DFT results

Q: What does r2SCAN with semicore states give for an O atom (bonded to 1 In and 3 Zn at 2.04 to 2.11 Å) in amorphous 2:1:1 indium-gallium-zinc oxide (melt-quench model no. 2, without defects) (remark: such values missed their lab check; a learned potential made the glass)?
A: The quadrupole coupling C_Q of ¹⁷O is 3.61 MHz.

Q: What does r2SCAN give for an O atom (bonded to 1 In and 2 Ga; 2.26 Å from the defect) at an O vacancy (charge +2; the missing O was bonded to 3 In and 1 Ga; nearest metals In at 2.2 Å, In at 2.3 Å, Ga at 2.3 Å, In at 2.7 Å and In at 3.4 Å) in a-InGaZnO4 (cooling rate 270 K/ps) (remark: such values missed their lab check; a learned potential made the glass; the structure isn't a minimum in HSE06)?
A: The quadrupole coupling C_Q of ¹⁷O is 5.77 MHz and the field-gradient asymmetry η is 0.59.

Q: What does r2SCAN give for an O atom (bonded to 2 Ga and 2 Zn; 2.74 Å from the defect) at an O vacancy (charge 0; the missing O was bonded to 1 In, 1 Ga and 2 Zn; nearest metals Ga at 1.7 Å, Zn at 1.7 Å, Zn at 1.9 Å, In at 2.8 Å and Ga at 3.5 Å) in amorphous 1:3:6 indium-gallium-zinc oxide (remark: such values missed their lab check; a learned potential made the glass; the sign means little, as η is near 1)?
A: The quadrupole coupling C_Q of ¹⁷O is -2.52 MHz and the field-gradient asymmetry η is 0.93.

Q: What does HSE06 on r2SCAN geometries give for an O atom (bonded to 3 In and 1 Ga at 1.92 to 2.41 Å) in non-crystalline In-Ga oxide of metal composition In:Ga = 3:1 (melt-quench model no. 4, without defects) (remark: such values missed their lab check; a learned potential made the glass)?
A: The quadrupole coupling C_Q of ¹⁷O is -4.14 MHz.

Q: What does LAK on r2SCAN geometries give for an O atom (bonded to 3 Zn at 1.86 to 1.96 Å) in non-crystalline In-Zn oxide of metal composition In:Zn = 1:3 (melt-quench model no. 4, without defects) (remark: such values missed their lab check; a learned potential made the glass)?
A: The quadrupole coupling C_Q of ¹⁷O is 4.23 MHz.

Task: estimate the HSE06 on r2SCAN geometries result for an O atom (bonded to 3 Ga; 2.62 Å from the defect) at an O vacancy holding one H (charge +1; as H on metal; the missing O was bonded to 3 Ga; nearest metals Ga at 1.7 Å, Ga at 2.0 Å, Ga at 2.7 Å, Zn at 3.2 Å and Zn at 3.2 Å) in non-crystalline Ga-Zn oxide of metal composition Ga:Zn = 1:1 (remark: such values missed their lab check; a learned potential made the glass).
Answer: quadrupole coupling C_Q of ¹⁷O 6.20 MHz

Q: What does r2SCAN give for an O atom (of a hydroxyl; neighbours Zn at 1.95 Å (which has 4 O), Zn at 2.03 Å (4 O), In at 2.18 Å (5 O); H at 0.969 Å; 0.97 Å from the defect) at interstitial H (charge -1; as a hydroxyl; nearest metals Zn at 2.3 Å, Zn at 2.5 Å, In at 2.5 Å, In at 2.8 Å and Ga at 3.0 Å) in amorphous 3:1:1 indium-gallium-zinc oxide (remark: such values missed their lab check; a learned potential made the glass; metals trap two of the electrons, and in HSE06 such forms are almost never as stable as charge +1; includes a lasting rearrangement of the glass)?
A: The quadrupole coupling C_Q of ¹⁷O is -6.22 MHz and the field-gradient asymmetry η is 0.17.

Q: What does r2SCAN give for an O atom (bonded to 2 In and 1 Ga at 1.84 to 2.16 Å) in amorphous 2:2:1 indium-gallium-zinc oxide (melt-quench model no. 4, without defects) (remark: such values missed their lab check; a learned potential made the glass)?
A: The quadrupole coupling C_Q of ¹⁷O is 4.63 MHz and the field-gradient asymmetry η is 0.70.